Simulation summary

Sc-doped rock-salt MgO with 2 Mg vacancies (4 Sc for Mg in 16 formula units), zero-stress geometry in C2/m, lowest-energy atomic arrangement found, axes chosen so that a_pc ≤ b_pc ≤ c_pc by PBEsol (remark: not checked against measurements) => a 4.269 Å, cell length b 4.269 Å, c lattice parameter 4.272 Å, cell volume per formula unit 19.46 Å3, max. cell-angle deviation from 90° 0.3 degrees